Calculated properties

Formula & Symmetry & Case & Theory & Remark & Result & measured \\
\hline
Na2BaSiSe4 & I-42m & - & r2SCAN meta-GGA & - & formation energy -1.38 eV/atom & - \\
Pd4 Te1 (010) & Fdd2, no. 43 & 9.9 Å film & r2SCAN meta-GGA & - & work function 4.54 eV & - \\
Cd5 Se4 Te2 Zn1 & Cm, no. 8 & - & r2SCAN meta-GGA & - & lattice constant a 16.21 Å; lattice constant b 4.381 Å; lattice constant c 10.45 Å & - \\
Y6NiI10 & P-1 & Te substituting for I (site 2 of 5), 5% Te & r2SCAN meta-GGA & doubtful & calculated widest gap near the Fermi level 0.366 eV & - \\
P1 Si1 Ta1 & P4/nmm, no. 129 & - & r2SCAN meta-GGA & - & density of states within about 0.2 eV of the Fermi level 0.217 states/eV per atom & - \\
MnAl12 & Im-3 & Pb substituting for Al, 1 in 24 & r2SCAN meta-GGA & - & lattice constant a 7.502 Å; mean distance from the doped site to its 11 nearest neighbours 2.907 Å; change in volume per atom 3.392 % & - \\
rhombohedral LAO & R$\bar{3}$c, no. 167 & W$_{\mathrm{Al}}$ defect, 1 in 8 & r2SCAN meta-GGA & - & net spin moment of the cell 3 μB & - \\
Cu4 La1 Sc1 (10$\bar{1}$0) & P6/mmm, no. 191 & 14.6 Å film & DFT (PBEsol) & - & density of states within about 0.2 eV of the Fermi level 0.682 states/eV per atom & - \\
Pd2 Sn3 (0001) & P6$_{3}$/mmc, no. 194 & 6.5 Å film & HISS & doubtful & work function 3.92 eV & - \\
Sn2Te2Se & R-3m & - & r2SCAN meta-GGA & doubtful: it includes the strain energy of another functional's geometry & formation energy -0.28 eV/atom & - \\
In6 Pd2 Rh1 (11$\bar{2}$0) & P$\bar{3}$m1, no. 164 & 6.7 Å film & r2SCAN meta-GGA & - & surface energy 0.94 J/m2 & - \\
Al1 As2 In3 Sb2 & Amm2, no. 38 & neutral Sb$_{\mathrm{Al}}$ defect, 32-atom cell & HSE12s+SOC & - & calculated widest gap near the Fermi level 0.389 eV; calculated gap between filled and empty levels 0.389 eV & - \\
copper aluminate (CuAl$_{2}$O$_{4}$) & I4$_{1}$/amd, no. 141 & Se$_{\mathrm{Cu}}$ defect, 1 in 4 & r2SCAN meta-GGA & - & density of states within about 0.4 eV of the Fermi level 0.272 states/eV per atom; spin polarisation near the Fermi level -79.13 %; net spin moment of the cell 1 μB; largest spin moment on one atom 0.312 μB & - \\
Au1 Pd1 Sc2 (110) & P4/mmm, no. 123 & 4.7 Å film & HSE06 hybrid DFT & doubtful: it includes the strain energy of another functional's geometry & surface energy 1.18 J/m2 & - \\
tin(IV) sulfide (SnS$_{2}$) & Pa$\bar{3}$, no. 205 & - & r2SCAN meta-GGA & - & density 4.797 g/cm³; mean distance to the nearest neighbour 2.587 Å; lattice constant a 6.326 Å; mean distance from S to its 3 nearest neighbours 2.587 Å & SnS2 (hexagonal, P-3m1): density = 4.5 g/cm³ \\
LaSc2Zn & P4/mmm & Zr substituting for Sc, 1 in 16 & PET-OMat-S (machine-learned potential) & - & substitution energy 0.29 eV & - \\
RuCo2CuAl4 & R-3m & neutral Al vacancy (next to 4 Co, 3 Cu and 1 Ru), 32-atom cell & HSEsol & - & density of states within about 0.4 eV of the Fermi level 0.389 states/eV per atom & - \\
Mn1 Ni2 Zn1 (100) & I4/mmm, no. 139 & 7.5 Å film & WC & - & density of states within about 0.2 eV of the Fermi level 0.510 states/eV per atom; spin polarisation near the Fermi level -22.20 %; largest spin moment on one atom 4.004 μB & - \\
La7In & Fm-3m & Pb substituting for In, 1 in 4 & r2SCAN meta-GGA & - & lattice constant a 10.31 Å; change in volume per atom 0.260 % & - \\
In6 O8 Ta1 V1 & Pmm2, no. 25 & - & MS1 & doubtful & electron effective mass 0.50 m_e & - \\
Br6 Li2 Pd1 & P$\bar{3}$1m, no. 162 & neutral V$_{\mathrm{Br}}$ defect, 27-atom cell & GW (G₀W₀@r²SCAN) & - & calculated widest gap near the Fermi level 2.084 eV; calculated gap between filled and empty levels 2.084 eV & - \\
Co2 Fe3 Ni5 & P3m1, no. 156 & - & MS0 & - & density of states within about 0.4 eV of the Fermi level 0.796 states/eV per atom; spin polarisation near the Fermi level -58.49 %; largest spin moment on one atom 2.707 μB & - \\
Cu1 P1 Se1 (001) & Pnma, no. 62 & 8.0 Å film & HISS & - & work function 5.60 eV & - \\
Cs4Au3Ag & Pmm2 & neutral Cs vacancy (next to 7 Au), 32-atom cell, from the pure elements & DFT (PBEsol) & - & formation energy 1.56 eV & - \\
ZnAl2Se2S2 & P-42m & - & SevenNet-l3i5 (machine-learned potential) & - & formation energy -0.92 eV/atom & - \\
Fe2 S2 Tl1 (100) & I4/mmm, no. 139 & 7.3 Å film & HSE06 hybrid DFT & doubtful & work function 4.37 eV & - \\
Al1 As6 Ga6 Sb1 & R3m, no. 160 & neutral Ga$_{\mathrm{i}}$ defect, 42-atom cell, from the pure elements & DFT (PBEsol) & - & formation energy 2.01 eV & - \\
Ir1 La1 Sn3 (100) & I4mm, no. 107 & 7.1 Å film & HSE06 hybrid DFT & - & calculated band gap 0.00 eV & - \\
Ir3 Zn7 (100) & C2/m, no. 12 & 20.0 Å film & DFT (PBEsol) & - & density of states within about 0.2 eV of the Fermi level 0.328 states/eV per atom & - \\
Zr2Ni2Ag & P4/mbm & Al substituting for Ni, 1 in 12 & r2SCAN meta-GGA & - & substitution energy 0.34 eV & - \\
Rh5 Si1 Zn4 (101) & P4/mmm, no. 123 & 8.7 Å film & r2SCAN meta-GGA & - & calculated band gap 0.00 eV & - \\
Al2 S2 Se2 Sr1 & Cccm, no. 66 & - & PET-OMAD-S+D3(BJ) (machine-learned potential) & - & volume 23.3 Å³/atom & - \\